Crystal & Symmetry & System & Functional & Remark & d(W–C) of the most stretched bond at mean linear strain ε = 12% [angstrom] & d(W–C) of the most stretched bond at mean linear strain ε = 14% [angstrom] & d(W–C) of the most stretched bond at mean linear strain ε = 16% [angstrom] & d(W–C) of the most stretched bond at mean linear strain ε = 18% [angstrom] & d(W–C) of the most stretched bond at mean linear strain ε = 20% [angstrom] \\
\hline
tungsten carbide (WC) & P$\bar{6}$m2 & isotypic with WC, isotropic tensile stress state & r²SCAN & past the first instability in r2SCAN & 2.456 & 2.499 & 2.541 & 2.584 & 2.626 \\